Crystal  Space group  System  Theory  Remark  Result
rhombohedral Ti8C5  R-3m, #166  Al atom occupying a Ti lattice site (AlTi) (3-fold site), 1 of 16 replaced  BEEF-vdW  -  density of states N(E) averaged over approximately E_F ± 0.4 eV 0.504 states/eV per atom
tetragonal Pt2Ni3  I4/mmm, #139  Ga atom occupying a Pt lattice site (GaPt), 1 of 10 replaced  LDA  -  density of states N(E) averaged over approximately E_F ± 0.4 eV 1.587 states/eV per atom; spin polarization near E_F -37.17 %; total spin moment m_s of the cell 9.879 μ_B; maximum atom-resolved spin moment 0.629 μ_B
rhombohedral Ti6Al7  R-3m, #166  -  r2SCAN  -  density of states N(E) averaged over approximately E_F ± 0.4 eV 0.575 states/eV per atom
beta-MoB2  R-3m, #166  Sn atom occupying a Mo lattice site (SnMo), 1 of 8 replaced  r2SCAN  -  density of states N(E) averaged over approximately E_F ± 0.4 eV 0.240 states/eV per atom
cubic BaMoO3  -  Cr atom occupying a Mo lattice site (CrMo), 1 of 8 replaced  r2SCAN  doubtful: the cells may be in different spin or electronic states, so their differences needn't come from the stated change  density of states N(E) averaged over approximately E_F ± 0.4 eV 0.304 states/eV per atom
hexagonal Ti3C2As  P6_3/mmc, #194  neutral vacant Ti site (VTi) (6-fold site), 48-atom simulation cell  r2SCAN  -  density of states N(E) averaged over approximately E_F ± 0.4 eV 0.396 states/eV per atom
hexagonal Ni5Si  P-62m, #189  -  PBEsol  -  density of states N(E) averaged over approximately E_F ± 0.4 eV 1.325 states/eV per atom
rhombohedral Ti2Nb4Co7  R3m, #160  -  r2SCAN  -  density of states N(E) averaged over approximately E_F ± 0.4 eV 1.065 states/eV per atom; spin polarization near E_F -4.99 %; maximum atom-resolved spin moment 1.819 μ_B
NiSeS  -  sheet  r2SCAN  -  density of states N(E) averaged over approximately E_F ± 0.4 eV 0.464 states/eV per atom
hexagonal SrCaPd4In2  P-6m2, #187  neutral Ca antisite on the Sr site (CaSr), 32-atom simulation cell  r2SCAN+SOC  -  density of states N(E) averaged over approximately E_F ± 0.4 eV 0.443 states/eV per atom
cubic Nb8TaAl3Mo4  Pm-3m, #221  -  MS1  -  density of states N(E) averaged over approximately E_F ± 0.4 eV 0.697 states/eV per atom
tetragonal MgSc2ZrO  P4/mmm, #123  -  r2SCAN  -  density of states N(E) averaged over approximately E_F ± 0.4 eV 0.614 states/eV per atom
monoclinic TiPt3Ag2  P2/m, #10  -  r2SCAN  -  density of states N(E) averaged over approximately E_F ± 0.4 eV 0.423 states/eV per atom
tetragonal TiRuRhZn  P4mm, #99  neutral vacant Ti site (VTi), 32-atom simulation cell  PBEsol  -  density of states N(E) averaged over approximately E_F ± 0.4 eV 0.718 states/eV per atom
tetragonal ZrCo2Zn  P4/mmm, #123  neutral vacant Co site (VCo), 32-atom simulation cell  OFR2  -  density of states N(E) averaged over approximately E_F ± 0.4 eV 0.457 states/eV per atom
tetragonal PtPb3Bi  P4_2/mnm, #136  Sn atom occupying a Bi lattice site (SnBi), 1 of 8 replaced  PBEsol  -  density of states N(E) averaged over approximately E_F ± 0.4 eV 0.414 states/eV per atom
triclinic Ni12P5  P-1, #2  neutral P self-interstitial (P_i), 34-atom simulation cell  r2SCAN  -  density of states N(E) averaged over approximately E_F ± 0.4 eV 0.516 states/eV per atom
monoclinic Mg9La16Y2  Cm, #8  large pair separation  r2SCAN  -  density of states N(E) averaged over approximately E_F ± 0.4 eV 1.154 states/eV per atom; pair association energy (negative favors association) -0.028 eV
NbVMo6  Amm2  Hf substituting for Nb, 1 in 4  r2SCAN  -  density of states N(E) averaged over approximately E_F ± 0.4 eV 0.516 states/eV per atom
YSc2CBi  P2/m  Sb substituting for Bi, 1 in 6  PBEsol  -  density of states N(E) averaged over approximately E_F ± 0.4 eV 0.731 states/eV per atom
tetragonal VCuGa2  P4/mmm, #123  neutral Ga antisite on the vanadium site (Ga_V), 32-atom simulation cell  HSE06  -  density of states N(E) averaged over approximately E_F ± 0.4 eV 0.318 states/eV per atom
hexagonal Pt13Ag3  P-6m2, #187  neutral vacant Ag site (VAg) (site 1 of 2), 48-atom simulation cell  BLYP  -  density of states N(E) averaged over approximately E_F ± 0.4 eV 1.114 states/eV per atom
MgScAu2Si2  P-6m2  -  N12  -  density of states N(E) averaged over approximately E_F ± 0.4 eV 0.293 states/eV per atom
Mg3Sc2Co2  P2/m  -  HSEsol+SOC  -  density of states N(E) averaged over approximately E_F ± 0.4 eV 0.405 states/eV per atom